Computed values

## gas-phase dissociative ionization e⁻ + BH(NEt2) → BH + NEt2⁺ (rearranged) + 2 e⁻
B2GP-PLYP-D3(BJ)//ωB97X-D3(BJ) results
remark: not checked against measurements
thermodynamic threshold energy at 0 K: 9.77 eV

## the gas-phase dissociative ionization e⁻ + SF5Cl → SF5 + Cl⁺ + 2 e⁻
CCSD(T)//ωB97X-D3(BJ) results
remark: not checked against measurements
thermodynamic threshold energy at 0 K: 15.43 eV